With r²SCAN, we obtain for Zr2IrGa3 in Cm an average volume per atom of 17 Å^3/atom.

With HSE06, we obtain for Ba$_3$InSe$_4$Cl in I4/mcm a calculated band-gap energy of 3.3 eV.

With HSE06, we obtain for Cs2KMn3F12 in C2/c a largest absolute integrated magnetization in any Mn atomic sphere of 3.28 μ_B.

With r2SCAN+U, we obtain for CrVWO$_6$ in P$\bar{3}$1c a Curie point temperature of 53 K, a mean-field transition temperature T$_{MF}$ of 74 K, a Curie–Weiss temperature of 64 K, an energy width of the spin-wave spectrum of 34 meV, a spin-wave stiffness of 33 meV Å² and a micromagnetic exchange constant of 0.70 pJ/m.